First-principles data

Task: estimate the EAM (force field) result for CoNiPtCu3 [P3m1] (2 + 2 superlattice).
Answer: average volume per atom 12.0 A^3/atom

Task: estimate the PBEsol result for Sr2TaSnO6 [P4/mmm, tetragonal].
Answer: average volume per atom 13.5 A^3/atom

Task: estimate the PBEsol result for SnGeS2 [Cm].
Answer: average volume per atom 21.7 A^3/atom

Task: estimate the MACE-MPA-0 (machine-learned potential) result for Ru2NiPtGeSi3 [Pm, monoclinic] (m/n superlattice, m = 1, n = 1).
Answer: average volume per atom 14.1 A^3/atom